Calculated properties

Cu2SrO4 (I4_1/a) / r2SCAN+D3(BJ) / average volume per atom: 12 Å^3/atom
Al2AgNaS4 (I-4), -2% biaxial strain in the (001) plane / N12 / energy relative to the unstrained structure: 2.837 meV atom⁻¹ / mean in-plane stress σ_∥ (positive = tensile): -1.009 GPa